Simulation summary

crystal	symmetry	case	method	density of states within about 0.4 eV of the Fermi level [states/eV per atom]
δ′-NbN	P6_3/mmc	neutral missing N atom, 36-atom supercell	r²SCAN	0.248